K2Au [P6/mmm] / RPA@r2SCAN / formation energy per atom: 0.00 eV per atom